Computed values

SevenNet-l3i5 (machine-learned potential) run on rhombohedral GaB3P2Sb2 in R3m, no. 160 finished: bulk elastic modulus = 97 GPa
PBEsol run on tetragonal Ru5Cu2Al7 in P4/mmm, no. 123, +0.8% biaxial strain in the (001) plane finished: energy difference ΔE with respect to the unstrained lattice = 1.628 meV atom⁻¹, mean in-plane stress (negative in compression) = 2.605 GPa